DFT results

At the HISS level, substitutional N at the O site with added H near the interface between amorphous Al<sub>2</sub>O<sub>3</sub> and bixbyite In<sub>2</sub>O<sub>3</sub>(001) (7.2 Å into the bixbyite In2O3 from interface 1) (remark: one site in one model; shallow levels aren't counted; the passivant doesn't stay bonded at the defect; a nearby site is lower; a lower state of another sort isn't counted; includes a wider rearrangement of the stack; a more oxidized form may be more stable; its depth differs with its charge) shows a stable charge with the Fermi level at the VBM of bixbyite In2O3 of 6 e.